Relaxed structures from a DFT study of the gas-phase protolysis Ti(CH3)Cl3 + (CH3)3CNH2 → Ti((CH3)3CNH)Cl3 + CH4

They can include metastable forms and fragments. Learned potentials proposed many of the starting structures.

The reactants' complex (5 C, 3 Cl, 14 H, 1 N and 1 Ti atoms, singlet), relaxed in ωB97X-D3(BJ):
24
pbc="F F F"
Ti 0.42 0.976 -2.071
C 0.444 2.837 -1.182
H 0.561 3.63 -1.931
H 1.311 2.849 -0.5
H -0.484 3.003 -0.613
Cl 0.932 1.765 -4.071
Cl 2.291 -0.175 -1.741
Cl -1.636 0.266 -2.575
C -1.309 -0.855 1.861
H -2.302 -0.732 1.396
H -1.154 -0.032 2.578
H -1.318 -1.8 2.426
C -0.205 -0.876 0.796
C -0.462 -2.005 -0.203
H 0.315 -2.031 -0.98
H -0.452 -2.971 0.325
H -1.44 -1.89 -0.693
C 1.161 -1.039 1.466
H 1.971 -1.032 0.727
H 1.195 -1.993 2.013
H 1.341 -0.229 2.194
N -0.22 0.45 0.082
H 0.227 1.131 0.691
H -1.189 0.75 0.005
